According to HSE, interstitial H near the interface of HfO2 on In-terminated InP(001) (1.5 Å into the InP from interface 2, the lower cation-terminated (001) face of InP against HfO2, bonded to 1 P at charge +1, bonded to 1 P at charge -1) (remark: one site in one model; one charge is only metastable; this method missed its lab check) has a (+1/-1) charge transition level above the VBM of InP of 1.70 eV, a conduction band minimum of InP minus the (+1/-1) charge transition level of -0.38 eV, a +1/-1 trap level above the valence band edge of amorphous HfO2 of 3.24 eV and an E_CBM(a-HfO2) − ε(+1/-1) of 2.32 eV. At the r²SCAN level, P_In near the Al2O3/In-terminated InP(001) interface (0.9 Å into the InP from interface 1, the upper cation-terminated (001) face of InP against Al2O3, at a site bonded to 3 O + 2 P) (remark: one site in one model; one charge is only metastable; a charge may be bound only by the small cell; the same calculation in HSE06 missed its lab check) shows a (-1/-2) charge transition level above the VBM of InP of 1.24 eV.